DFT results

When Cl2In2N in C2/m, No. 12 is calculated with r2SCAN+rVV10, the formation energy relative to the convex hull is 97 meV/atom, the cohesive energy of the solid is 3.30 eV atom⁻¹ and the density ρ is 3.84 g/cc.

When F8HgK3Na3 in R-3m, No. 166 is calculated with r2SCAN + spin-orbit coupling, the spin splitting of the valence band is 0.00 meV, the VB spin-splitting coefficient α is 0.00 eV Å, the conduction-band spin splitting is 0.00 meV and the conduction-band spin-splitting coefficient α is 0.00 eV Å.